Simulation summary

We ran RPA@r2SCAN on B$_{3}$PN$_{2}$ (Cmcm) (remark: doubtful: the cell and its end members may not have kept one structure) and found that its E$_{mix}$ (ref. BN and BP, both P63/mmc) is 273.4 meV atom⁻¹.